Simulation summary

Within r2SCAN shifted to the HSE06 gap, rhombohedral Sr<sub>3</sub>AgSbO<sub>6</sub> (space group No. 167) is found to have an E<sub>onset</sub> (direct absorption, α = 1/μm) of 4.63 eV, a theoretical blueshift of the absorption onset from the bandgap of 1.13 eV, an E<sub>onset</sub> (direct absorption, α = 10/μm) of 5.48 eV, a direct-transition absorption coefficient α(589 nm) of 0.00 per μm and an ideal solar conversion efficiency of a 0.5 micron thick PV cell without phonon-assisted absorption of 0.0 %.

Within r2SCAN+rVV10 shifted to the HSE06 gap, monoclinic Ca<sub>3</sub>PbBr<sub>6</sub>Cl<sub>2</sub> (space group No. 12) is found to have an E<sub>onset</sub> (direct absorption, α = 1/μm) of 4.70 eV, a theoretical blueshift of the absorption onset from the bandgap of 0.12 eV, an E<sub>onset</sub> (direct absorption, α = 10/μm) of 5.02 eV, a direct-transition absorption coefficient α(589 nm) of 0.00 per μm and an ideal solar conversion efficiency of a 0.5 micron thick PV cell without phonon-assisted absorption of 0.0 %.